Task: estimate the hybrid DFT (HSE06) result for the complex formed by a substitutional Sc impurity at the Hf site and a substitutional Zr impurity at the Hf site in monoclinic HfO2 (charge +1, spin 1, about C1 symmetry, nucleus: O with 2 Hf at 2.16 to 2.26 Å and 1 Sc at 2.19 Å, 2.73 Å from the atom with the most spin).
Answer: isotropic ¹⁷O hyperfine constant A_iso -25.9 MHz, uniaxial hyperfine constant b of the oxygen-17 nucleus (A∥ = a + 2b) -57.7 MHz, ¹⁷O quadrupole coupling constant -13.5 MHz, nuclear quadrupole coupling asymmetry η 0.11, net spin within the atom's Voronoi cell 0.809 electrons and l = 0 projected spin population in the atom's PAW sphere 0.012 electrons

Q: What does DD-PBE0 on HSE06 geometries give for the complex formed by a substitutional Ti impurity at the Zr site and a vacant O site in monoclinic O2Zr (P2_1/c) (charge 0, spin 1, on the O site with 3 Zr at a mean 2.09 Å, about C1 symmetry, nucleus: O with 3 Zr at 2.06 to 2.12 Å, 3.67 Å from the atom with the most spin)?
A: The isotropic ¹⁷O hyperfine constant A_iso is -3.01 MHz, the uniaxial hyperfine constant b of the oxygen-17 nucleus (A∥ = a + 2b) is -1.20 MHz, the ¹⁷O quadrupole coupling constant is 0.74 MHz and the net spin within the atom's Voronoi cell is 0.033 electrons.

Q: What does DD-PBE0 on HSE06 geometries give for Co on Al's site in alpha-Al2O3 (R-3c) (charge +1, spin 1/2, about C3 symmetry, nucleus: O with 3 Al at 1.88 to 2.01 Å and 1 Co at 1.90 Å, 1.9 Å from the atom with the most spin, mean of 3 alike)?
A: The isotropic ¹⁷O hyperfine constant A_iso is 0.94 MHz, the uniaxial hyperfine constant b of the oxygen-17 nucleus (A∥ = a + 2b) is 7.74 MHz, the ¹⁷O quadrupole coupling constant is -5.11 MHz and the net spin within the atom's Voronoi cell is -0.037 electrons.

Q: What does DD-PBE0 on HSE06 geometries give for a substitutional Mn impurity at the Sn site in cassiterite (O2Sn) (charge +1, spin 2, about C2v symmetry, nucleus: O with 1 Mn at 2.05 Å and 2 Sn at 2.25 Å, 2.05 Å from the atom with the most spin)?
A: The isotropic ¹⁷O hyperfine constant A_iso is -13.4 MHz, the uniaxial hyperfine constant b of the oxygen-17 nucleus (A∥ = a + 2b) is -31.9 MHz, the ¹⁷O quadrupole coupling constant is -12.0 MHz and the net spin within the atom's Voronoi cell is 0.856 electrons.